DFT results

rutile (TiO₂), W on the Ti site (W_Ti), in the q = +2 charge state; DFT-r2SCAN (remark: such values missed their lab check, which had only other elements); initial-state Ti 2p binding-energy shift from the perfect crystal (mean over 2 atoms 3.0 Å from the defect's centre): 0.06 eV